DFT results

## 4H-silicon carbide, As at the Si position next to vanadium at the Si position, 4H polytype, charge +1, spin 1/2, on the hexagonal site of Si and the quasi-cubic site of Si, about Cs symmetry, nucleus: Si with 4 C at 1.87 to 1.90 Å, 3.04 Å from the atom with the most spin
DD-PBE0 on HSE06 geometries results
remark: the isotropic part lacks core polarization
isotropic ²⁹Si hyperfine parameter A_iso: -42.6 MHz
anisotropic part b of the silicon-29 hyperfine interaction (where A∥ = a + 2b): -2.56 MHz